Compound; Symmetry; Case; Functional; Remark; Result
Zr2HfSe3Te3; -; As_Te (site 3 of 3) in a sheet, 1 in 9; r2SCAN+SOC; -; density of states within about 0.4 eV of the Fermi level 0.145 states/eV per atom
orthorhombic Zn2Cd3S5; No. 44; (100) face, 4.0 Å film; HSE06; -; theoretical band gap 3.34 eV
tetragonal Al4V5; No. 139; Ti_V (next to 6 Al and 6 V), 1 in 15; r2SCAN; -; "lattice constant a 8.691 Å; lattice constant c 3.395 Å; mean distance from the doped site to its 12 nearest neighbours 2.751 Å; change in volume per atom 1.011 %"
orthorhombic WHfSi; No. 62; Ru_Hf, 1 in 8; HSE06; -; density of states within about 0.4 eV of the Fermi level 0.293 states/eV per atom
FePd3Ni2; P2/m; -; PBEsol; doubtful: it relaxed to a cell whose proportions differ from the given one's by over 8%; "longitudinal speed of sound in a polycrystal 5.521 km/s; transverse speed of sound in a polycrystal 2.885 km/s; elastic Debye temperature 410.6 K"
rutile ruthenia; -; F_O, 1 in 16; TPSS; doubtful: it includes the strain energy of another functional's geometry; substitution energy -0.50 eV
monoclinic ZnSr2Ba; No. 12; Mg_Zn, 1 in 8; r2SCAN+SOC; doubtful: it includes the strain energy of another functional's geometry; substitution energy 0.38 eV
Cs4BaCaCl4IBr3; Amm2; -; MACE-MPA-0 (machine-learned potential); doubtful: the cell and its end members may not have kept one structure; energy of mixing from Cs4Ca2Cl4IBr3 and Cs4Ba2Cl4IBr3 in the Amm2 structure -4.659 meV/atom
tetragonal AlAgCoTi; No. 99; (110) face, 12.1 Å film; SOGGA; -; theoretical band gap 0.00 eV
tetragonal Al3Rh2Ru; No. 123; V_Al⁰ (14-fold site), 24-atom cell, from the pure elements; TPSS; doubtful: it includes the strain energy of another functional's geometry; formation energy 4.27 eV
tetragonal Al2Pt5Y; No. 139; -; HISS; -; theoretical band gap 0.00 eV
orthorhombic PdAg3Ca3Sr; No. 25; -; MACE-MPA-0 (machine-learned potential); -; volume 26.0 Å³/atom
Y4InSe2S; I4/mmm; -; MS0; -; theoretical band gap 0.00 eV
monoclinic In8P3As5; No. 8; -; SCAN+rVV10; -; theoretical gap between filled and empty levels 0.199 eV
Mg2Ir3Zn3; Amm2; (010) surface, 11.8 Å film; SCAN+rVV10; doubtful: it includes the strain energy of another functional's geometry; surface energy 1.77 J/m2
InAlBi2; I-42d; (110) surface, 4.6 Å film; PBEsol; -; electron affinity 3.69 eV